| crystal | symmetry | functional | remark | net magnetization [Bohr magnetons per atom] |
|---|---|---|---|---|
| CaLa2Se4 | I-42d, tetragonal | r²SCAN+rVV10 | - | 0.00 |
| LuCuTe2 | R3m, rhombohedral | r²SCAN+rVV10 | - | 0.00 |
| HfWN2 | P63/mmc, hexagonal | DFT-r2SCAN | - | 0.00 |
| Rb2NaGdCl6 | Fm-3m, cubic | r²SCAN+rVV10 | the magnetic order is undecided | 0.70 |